Computed values

Bi<sub>4</sub>O<sub>3</sub>(BO<sub>3</sub>)<sub>2</sub> [P2<sub>1</sub>/c] was studied in revPBE, where its ion-clamped dielectric constant equals 5.18.